First-principles data

Task: estimate the BEEF-vdW result for La$_{2}$CoSiGe [Cm] (remark: doubtful: it includes the strain energy of another functional's geometry).
Answer: ΔE$_{mix}$ vs. C2/m La$_{2}$CoGe$_{2}$ and C2/m La$_{2}$CoSi$_{2}$ 2.391 meV/atom